Computed values

Calculations on the band of the C-C stretch of CH bonded to two C (mixed with the bend of CH bonded to two C; the highest in wavenumber of 4 such; 2 modes per cell) at the reacting site after the step O-H* + SiPh(OMe)3 → O-SiPh(OMe)2* + MeOH on alpha-cristobalite SiO2 (101) surface carrying 4.9 × 10¹⁴ single silanols/cm² (simulation cell of 1.6 nm²) with r²SCAN+rVV10 (remark: the product may have lower forms) yield a ⟨d⟩ of the stretching bonds of 1.393 angstrom, a longitudinal interatomic force constant (Cartesian IFC) of the bond of 32.0 eV/Å² and a contrib. of named motion to band of 60 %.